Simulation summary

[r²SCAN] Sn-doped monoclinic ZrO2 (P21/c) with 6.25% of cation sites doped and uncompensated O vacancies on 1.56% of O sites, no applied stress, one SQS realization with cell contents Zr30Sn2O63 (remark: not checked against measurements): energy difference from the polar Pca2_1 phase, E − E(Pca2_1) = -37.4 meV per formula unit
[PBEsol] rutile TiO2 with 2 Ti replaced by Al and 1 oxygen vacancy in a supercell of 16 formula units, most stable candidate in the search, +2% biaxially strained (101) layer with P1 symmetry, rutile prototype axes (remark: the same calculation in r2SCAN+rVV10 missed its lab check; the rutile cell can't hold a distortion that may lower it; for one orientation of the dopants; the cell is polar, so this may be a frozen ferroelectric's response; r2SCAN+rVV10 missed a lab check of how strain shifts anatase's soft mode; undoped rutile TiO2 comes out much too soft): soft-mode frequency ωs in the a direction = 80 cm^-1, frequency of the soft mode polarized along b = 80 cm^-1, soft-mode frequency along the c axis = 80 cm^-1, soft-mode fraction of the ionic dielectric constant along a = 0.23, relative contribution of the soft mode to the lattice dielectric constant along b = 0.35, c-axis soft-mode contribution normalized to the c-axis ionic dielectric constant = 0.32
[LAK] CsCl-type TiRh, r²SCAN geometry (remark: the lattice has imaginary phonons at 295 K in one or more functionals): average Fermi velocity = 4.24 ×10⁵ m/s
[a collision-limit estimate on r2SCAN-D4//PBE0-D3(BJ)] gas-phase reaction Cu(acac)(C2Me2) → Cu(acac) + butyne, C2Me2: 2-butyne, acac: acetylacetonato, butyne: 2-butyne (remark: not checked against measurements): upper-bound log10 k(p→∞) at 200 °C, with k in s⁻¹ = -3.0, upper-bound log10 k(p→∞) at 300 °C, with k in s⁻¹ = 0.8, upper-bound log10 k(p→∞) at 400 °C, with k in s⁻¹ = 3.4
[HSE06] 4H-silicon carbide, Mg dopant on a Si site next to a vacancy on the Si sublattice (Mg_{Si}–V_{Si}), 4H polytype, charge +1, spin 3/2, on the quasi-cubic site of Si and the quasi-cubic site of Si, about C1 symmetry, nucleus: C with 3 Si at 1.84 to 1.86 Å, with the most spin, mean of 2 alike (remark: a state with opposed spins is lower; the ground state is unsure): isotropic ¹³C hyperfine coupling constant = 36.0 MHz, anisotropic ¹³C HFC A_aniso (A∥ = A_iso + 2A_aniso) = 20.9 MHz, local spin population from Voronoi analysis = 0.745 electrons, s contribution to the site's PAW-sphere spin magnetisation = 0.028 electrons, Np↑ − Np↓ in the atom's PAW sphere = 0.357 electrons
[ωB97M-V/C-PCM//B3LYP-D4] the aqueous cleavage of the Si-O bond of Si(OH)2F-OSiH3 (a cluster model of SiO2) by HF with HCl, 3 further explicit waters, etchant at 1 mol/L, its parts already together, associative path (remark: this method missed its lab check; in ωB97M-V/SMD it lies below a neighboring minimum, so is no barrier from that side): Gibbs free energy of TS3 (Si-O bond cleavage) relative to the separated reactants at 25 °C = 28.6 kJ mol⁻¹
[HSE06 (relaxed in HSE06)] V_O in amorphous Ga-Zn-O (Ga:Zn = 1:2 at. ratio), sample #4, 156 atoms (remark: a learned potential made the glass; not checked against measurements): long-range migration barrier from the lowest-energy site, charge state +2 = 1.89 eV
[HSE06 + one-dimensional multiphonon theory] α-Al2O3 (R-3c), interstitial H, net spin 1 μB at charge 0 and 0 μB at charge -1 (remark: one charge is never the lowest (negative U); other routes probably dominate; such values missed their lab check badly, and real capture can be far faster): σp (direct multiphonon, 300 K, q = -1) = 1.1e-24 cm², σp (direct multiphonon, 450 K, q = -1) = 4.2e-24 cm², hole trapping coefficient at 300 K via direct multiphonon emission, trap charge state -1 prior to capture = 8.5e-18 cm³/s
[r2SCAN-D4//PBE0-D3(BJ)] gas-phase reaction AlH3(NEtMe2) → AlH3 + NEtMe2 (remark: this method missed its lab check): bond-breaking enthalpy at 298 K = 136.6 kJ mol⁻¹
[TASK on r2SCAN geometries] beryllium-doped InAs (F-43m) with a dopant concentration of 2.8×10²⁰ atoms/cm³ (1.56% of the indium replaced), neutral dopants in a periodic supercell, lattice constants fixed at the undoped r2SCAN+rVV10 values, without SOC (remark: not checked against measurements): carrier group velocity at the Fermi surface divided by that of the pristine host band, corrected for the array's zone folding = 0.98, unfolded spectral weight at the Fermi level = 99 %, Be-projected weight of the band at EF = 0.2 %, contribution of the replaced host atom to the band at the Fermi surface before doping = 0.4 %
[optB88-vdW//rev-vdW-DF2] CH3CH2CH2CH3 on the (110) surface of molybdenum (remark: the same calculation in rev-vdW-DF2 missed its lab check): E_ads (negative if bound) = -0.56 eV, formation energy ΔEf with respect to gaseous CH4 and H2 = 1.40 eV
[scalar-relativistic MP2] an isolated pair of neutral B and Rh atoms, lowest electronic state found, relative to the separate atoms (remark: not checked against measurements): E_int at R = 0.125 Å = 10303.1 eV, E_int at R = 0.15 Å = 7459.9 eV, E_int at R = 0.2 Å = 4399.3 eV, E_int at R = 0.25 Å = 2821.3 eV, E_int at R = 0.3 Å = 1860.5 eV, E_int at R = 0.35 Å = 1262.7 eV
[HSE06 at r2SCAN's lattice] alpha-quartz silica, F dopant on an O site next to a vacancy on the Si sublattice (F_{O}–V_{Si}), charge state 0, C1 symmetry: length of the defect's F-Si bond = 1.564 Å, oxygen–oxygen bond distance in the defect centre = 1.443 Å
[PBE0-D3(BJ)] gas-phase reaction PMe2(OMe) → PMe2 + OMe: P-O bond distance to the departing ligand in the reactant complex = 1.656 Å, overall Wiberg-Mayer bond order between the leaving ligand and the rest of the complex = 0.81, reciprocal of the compliance constant of the bond that breaks = 395 N/m, net Bader charge on the leaving group in the reactant = -0.77 e, electronic dissociation energy to frozen fragments = 353 kJ mol⁻¹
[transition-state theory on r2SCAN-D4//PBE0-D3(BJ)] gas-phase reaction ZnH(SH) → Zn + H2S (remark: not checked against measurements): common logarithm of the unimolecular rate coefficient in the high-pressure limit (s⁻¹), 200 °C = -14.5, common logarithm of the unimolecular rate coefficient in the high-pressure limit (s⁻¹), 300 °C = -9.6, common logarithm of the unimolecular rate coefficient in the high-pressure limit (s⁻¹), 400 °C = -6.1
[rev-vdW-DF2//r2SCAN+rVV10] clean TiN(100) surface, reaction [C5H9O2]* + Ru(EtCp)2 → EtCp* + [C5H9O2]Ru(EtCp)* (Ru(EtCp)2 = bis(ethylcyclopentadienyl)ruthenium) at a full inhibitor layer of pivalic acid (bound by tBuCOOH → C5H9O2* + ½ H2; 3.9 per nm²), less one molecule per cell,, surface cell area 1.78 nm² (remark: not checked against measurements; a lower path may exist; a structure isn't fully relaxed; from a constrained structure, not a true saddle; its electronic state is in doubt): reaction barrier from the adsorbed state = 7.60 eV
[LAK on r2SCAN geometries] low-density non-crystalline InGaZnO4 (mass density 5.24 g/cm³), hydroxyl's H at interstitial H (charge -1; with two electrons trapped on metals) (remark: such values missed their lab check, which had only other elements; a learned potential made the glass; some sites may ionize in a larger cell; some sites aren't minima in HSE06; most sites include a lasting rearrangement of the glass; most sites are probably less stable than at charge +1): size of the quadrupole coupling C_Q of ²H (mean over the 3 sites where its O is bonded to 3 In) = 0.256 MHz, site-averaged ²H NMR quadrupolar coupling magnitude C_Q (6 sites whose oxygen is bonded to 1 indium and 1 gallium neighbours) = 0.239 MHz, site-averaged ²H NMR quadrupolar coupling magnitude C_Q (6 sites whose oxygen is bonded to 1 indium and 1 zinc neighbours) = 0.286 MHz, site-averaged ²H NMR quadrupolar coupling magnitude C_Q (3 sites whose oxygen is bonded to 1 indium and 2 zinc neighbours) = 0.267 MHz
[LDA on r2SCAN+rVV10 geometries] unsupported 8-cation-layer (011) slab cleaved from ferroelectric o-ZrO2 (Pca21), polarization along c, NH3 adsorbed on both sides, 3 per side per 38 Å² surface cell (remark: not checked against measurements; includes the effect of the field from its faces' net charge; it may have no barrier to the lower form; rough, as the bare film leaves this phase; only metastable): average adsorption energy E_ads per NH3 molecule, referenced to the clean slab (negative if favourable) = -1.002 eV
[ωB97X-D3(BJ)] gaseous SnMe3(OPh)⁺, doublet, cation of: trimethyl(phenoxo)tin: Hirshfeld spin population on the phenoxo ligand = 0.99
[r2SCAN+rVV10] β-phase Si3N4 (0001) surface with areal densities of 6.0 NH2/nm² and 6.0 NH/nm², band of the bend of NH bonded to two Si (the higher in wavenumber of 2 such; one mode per cell) at the reacting site before the step N-H* + SiMe2(NMe2)2 → N-SiMe2(NMe2)* + HNMe2, 1.5 nm² surface cell (remark: such values missed their lab check in r2SCAN+rVV10): band position (harmonic approximation) = 1213 cm^-1, harmonic wavenumber with deuterium substituted for hydrogen = 1017 cm^-1
[PBE0-D3(BJ) on r2SCAN+rVV10 geometries] SiOCN glass (H atomic fraction 11%, model stoichiometry Si40O40N18C10H14), one HCl molecule (remark: not checked against measurements; the glass is a bond-switching model; for the intact gas, which may also react with the glass): energy barrier for permeation from the gas phase to the highest saddle point on the most favourable path through the glass, median across 5 simulation cells = 0.96 eV, activation energy for diffusion, from the most stable site to the top of the easiest path through the glass (median of 5 cells) = 1.53 eV
[r2SCAN+rVV10] one In atom on free-standing graphene with a four-atom hole (one C and its three neighbours) whose 6 rim atoms each carry one H, at the transition state for passing through: distance of the atom from the monolayer mid-plane = 0.40 Å, QTAIM charge of In = 0.74 e, site-projected moment of In (Hirshfeld scheme) = 0.02 μB, total magnetisation = 1 μB, closest In–C distance = 2.39 Å, E_def of the sheet = 1.57 eV
[HSE06] wurtzite AlN with Mg on 12.5% of the cation sites and Zr on 12.5% of the cation sites, with the dopants filling adjacent basal planes in turn, stress-free, Al36Mg6Zr6N48 cell, single domain (remark: the same calculation in r2SCAN+rVV10 missed its lab check): piezoelectric coefficient d33 = 6.2 pm/V, piezoelectric coefficient d31 = -2.6 pm/V, piezoelectric coefficient d15 = -6.1 pm/V, d33,f with in-plane substrate clamping, along c = 4.28 pm/V
[r2SCAN+rVV10] bare Cu(111), tetrakis(dimethylamido)zirconium adsorbed on a full inhibitor layer of acetic acid (bound by AcOH → C2H3O2* + ½ H2; 6.7 per nm²), 1.48 nm² cell (remark: not checked against measurements): adsorption energy of the intact molecule, negative when bound = -0.59 eV
[HSE06] bixbyite indium oxide, Co dopant on an In site (Co_{In}), q = +1, S = 1/2, 6-fold coordinated In site with a mean O–In distance of 2.18 Å, approximate S6 symmetry: total spin population on the Co atoms = 1.33 electrons, total spin population on the In atoms = 0.02 electrons, total spin population on the O atoms = -0.35 electrons
[rev-vdW-DF2] the reaction CHNHC* → CHNC* + H* on Ir(111) (remark: this method missed its lab check): activation energy from the adsorbed reactant = 1.38 eV
[PBEsol] cubic tantalum (Im-3m, no. 229), under (001)[100] shear, all other stress components relaxed (remark: not checked against measurements; the crystal gives way abruptly): γ_eng at τ_peak = 23.6 %
[RPBE//rev-vdW-DF2] the reaction MoH2Cp2(g) + Si2H6(g) → MoSi2(s) + CpH(g) + 5/2 C2H2(g) + 7/2 H2(g) (remark: this method missed its lab check, putting depositions too far uphill): electronic energy change of the reaction, ΔE = 3.20 eV, ΔG_rxn (200 °C, each gas at 1 bar) = -0.36 eV, ΔG_rxn (300 °C, each gas at 1 bar) = -1.04 eV, ΔG_rxn (400 °C, each gas at 1 bar) = -1.72 eV
[PBEsol on rescaled r2SCAN geometries] NbAs (I41md), free-standing 1.18 nm thick (001) film, 8 atomic layers, unlike faces with the top one Nb-terminated, with 8.3 F atoms/nm² adsorbed in an ordered layer on the top face, 300 K, current along the less conductive in-plane <100> axis (remark: not checked against measurements): conductance per unit width in the ballistic limit = 3.77 G₀/nm, ballistic conductance per unit cross-sectional area = 0.250 ×10¹⁵ S/m², (G_bal/A)/(G_bal/A)_bulk = 4.60, relative conductivity σ/σ_bulk (constant-τ approximation, same τ for both) = 2.75, ballistic conductance normalised by that of the bare film for the same transport direction = 0.684
[r2SCAN+rVV10] α-AlF3(01-12) + 1 AlF3, reaction Al* + F* + C2H6(g) → Al(C2H5)* + HF(g) at the added Al atom (originally bonded to 5 F), 1.92 nm² supercell (remark: not checked against measurements): reaction energy of the ligand's uptake = 1.96 eV
[scalar-relativistic LDA] isolated neutral Ni–Y atom pair, head-on approach along the lowest potential curve found, at the stated c.m. energy (remark: not checked against measurements): minimum approach distance at an energy of 1 eV = 1.557 Å, minimum approach distance at an energy of 3 eV = 1.506 Å, minimum approach distance at an energy of 10 eV = 1.389 Å, minimum approach distance at an energy of 30 eV = 1.223 Å, minimum approach distance at an energy of 100 eV = 1.000 Å, minimum approach distance at an energy of 300 eV = 0.797 Å
[PBEsol] perovskite phase of PbSnO3, fully relaxed, R3c, pseudocubic setting, a ≤ b ≤ c (remark: the same calculation in PBEsol on the r2SCAN+rVV10 structure missed its lab check): ion-clamped dielectric constant in the a direction = 6.17, relative permittivity at optical frequencies for E ∥ b = 6.18, cc component of the high-frequency dielectric tensor ε∞ = 6.18